Computed values

Crystal  Space group  System  Functional  Result
rhombohedral ZnCl$_{2}$  R-3m  under 0.5 GPa  GW (G0W0 from PBEsol)  calculated smallest direct gap 6.338 eV
HfSiC2  P3m1  P3m1 order with 12% unlike pairs  DFT-PBEsol  relative energy vs. the P3m1 ordering with 25% heteroatomic pairs -31.14 meV per atom
PtPdTe2S2  Pm  +1.6% biaxial strain in the (001) plane  optB88-vdW  average volume per atom 22.5 Å^3/atom
thortveitite-type Mg$_{2}$As$_{2}$O$_{7}$  -  ε$_{biax}$ = +3% in the (010) plane  DFT-r2SCAN  elastic strain energy 12.53 meV per atom; direction-averaged in-plane stress σ$_{ip}$ (positive for tension) 5.593 GPa